At the DFT (r2SCAN) level, TiGeO4 [I-4] shows an atomic volume of 20.5 Å3/atom. According to BLYP, the Ba-Sr-Pt compound BaSrPt [P4/nmm] has an atomic volume of 35.6 Å3/atom. According to DFT (r2SCAN), the Ti-W-Cu compound Ti4WCu3 [P4/mmm] has an atomic volume of 14.9 Å3/atom. At the PET-OMat-S (machine-learned potential) level, Fe3Ni7 [C2/m] (+3% biaxial strain in the (001) plane) shows an atomic volume of 11.5 Å3/atom.